Calculated properties

crystal, space group, functional, remark, direct absorption onset at α = 1 μm⁻¹ [eV], computed absorption onset energy minus bandgap [eV], direct absorption onset at α = 10 μm⁻¹ [eV], absorption coefficient at 589 nm from direct transitions [per μm], theoretical maximum power conversion efficiency of a 0.5 μm thick solar cell from direct absorption [%]
monoclinic ErPm2Rb3S6, "C2/m, No. 12", r2SCAN+rVV10 shifted to the HSE06 gap, 4f levels left out, 3.70, 0.55, 3.79, 0.00, 0.5
triclinic C9H12N4O3, "P-1, No. 2", r2SCAN+rVV10 shifted to the HSE06 gap, -, 5.22, 0.03, 5.27, 0.00, 0.0
orthorhombic gadolinium oxynitrate (GdO(NO3)), "Aem2, No. 39", r2SCAN+rVV10 shifted to the HSE06 gap, -, 5.08, 0.37, 5.58, 0.00, 0.0
monoclinic yttrium oxyfluoride (YOF), "P21/c, No. 14", r2SCAN shifted to the HSE06 gap, -, 6.85, 0.19, 7.30, 0.00, 0.0
rhombohedral Ga2NaRbCl8, "R-3, No. 148", r2SCAN+rVV10 shifted to the HSE06 gap, -, 6.10, 0.02, 6.53, 0.00, 0.0
rhombohedral Rb3TeO3F3, "R3, No. 146", r2SCAN shifted to the HSE06 gap, -, 5.00, 0.33, 5.96, 0.00, 0.0
orthorhombic CrScO2Cl2, "Pmm2, No. 25", r2SCAN+U+rVV10 shifted to the HSE06 gap, -, 3.74, 0.19, 4.60, 0.00, 0.4
rhombohedral PbNaF3, "R3c, No. 161", r2SCAN shifted to the HSE06 gap + spin-orbit coupling, -, 5.48, 0.10, 5.67, 0.00, 0.0
monoclinic InCs3Se3, "C2/m, No. 12", r2SCAN+rVV10 shifted to the HSE06 gap, -, 3.17, 0.17, 3.70, 0.00, 2.9
rhombohedral K8H3Cl4F, "R-3m, No. 166", r2SCAN+rVV10 shifted to the HSE06 gap, -, 5.42, 0.19, 5.61, 0.00, 0.0
orthorhombic MgLaRbSe3, "Cmcm, No. 63", r2SCAN+rVV10 shifted to the HSE06 gap, -, 3.51, 0.16, 3.85, 0.00, 1.2
K2Ce(PO4)2, I41/amd, r2SCAN shifted to the HSE06 gap, -, 3.18, 0.03, 3.24, 0.00, 2.9
Rb2CaI2Br2, I4/mmm, r2SCAN shifted to the HSE06 gap + spin-orbit coupling, -, 4.79, 0.07, 5.29, 0.00, 0.0
BaPd(SeO3)2, C2/c, r2SCAN shifted to the HSE06 gap, -, 3.86, 0.45, 5.48, 0.00, 0.2
monoclinic GaKP2S7, "C2, No. 5", r2SCAN shifted to the HSE06 gap, -, 3.26, 0.15, 3.53, 0.00, 2.6
tetragonal PdK3Cl5, "P4/mbm, No. 127", r2SCAN+rVV10 shifted to the HSE06 gap, -, 3.30, 0.14, 3.86, 0.00, 2.0
BaCa3S4, P63/mmc, r2SCAN+rVV10 shifted to the HSE06 gap, -, 3.88, 0.80, 4.00, 0.00, 0.1
C13H12Br2N4OPb, P-1, r2SCAN+rVV10 shifted to the HSE06 gap, -, 3.07, 0.01, 3.62, 0.00, 3.7
CaLaFeTaO6, Pc, r2SCAN+U shifted to the HSE06 gap, -, 3.20, 0.14, 4.85, 0.00, 2.5
trigonal K3NaSe2O6, "P-3m1, No. 164", r2SCAN shifted to the HSE06 gap, -, 5.76, 0.20, 5.85, 0.00, 0.0
monoclinic NaPbO5As, "C2/c, No. 15", r2SCAN shifted to the HSE06 gap, -, 3.32, 0.51, 3.98, 0.00, 1.8
monoclinic C12H20BPSi, "P21, No. 4", r2SCAN+rVV10 shifted to the HSE06 gap, -, 5.19, 0.00, 5.41, 0.00, 0.0
triclinic Li3MnVP4O14, "P1, No. 1", r2SCAN+U shifted to the HSE06 gap, -, 3.46, 0.16, 6.28, 0.00, 1.6
monoclinic PtNa2H8, "C2/m, No. 12", r2SCAN shifted to the HSE06 gap, -, 5.69, 0.17, 5.76, 0.00, 0.0
trigonal Fr3CmSb2O6, "P-3m1, No. 164", r2SCAN shifted to the HSE06 gap, -, 3.73, 0.13, 4.10, 0.00, 0.4
orthorhombic NH4PH2S2, "Cmme, No. 67", r2SCAN+rVV10 shifted to the HSE06 gap, -, 4.19, 0.06, 4.48, 0.00, 0.0
CuMg2O3, C2/m, r2SCAN shifted to the HSE06 gap, -, 3.60, 0.14, 3.69, 0.00, 0.8
rhombohedral Ag2SrRb2H6, "R-3m, No. 166", r2SCAN shifted to the HSE06 gap, -, 3.22, 0.39, 4.07, 0.00, 2.3
rhombohedral CaGe3Br8, "R-3m, No. 166", r2SCAN+rVV10 shifted to the HSE06 gap, -, 3.46, 0.32, 3.81, 0.00, 1.3
orthorhombic TlK2I3, "Immm, No. 71", r2SCAN+rVV10 shifted to the HSE06 gap, -, 4.04, 0.03, 4.10, 0.00, 0.0
alpha-iron orthosilicate, -, r2SCAN+U shifted to the HSE06 gap, -, 3.78, 0.66, 5.43, 0.00, 0.4
Cs3Fe2Cl9, P-3m1, r2SCAN+U+rVV10 shifted to the HSE06 gap, -, 3.07, 0.00, 3.29, 0.00, 3.7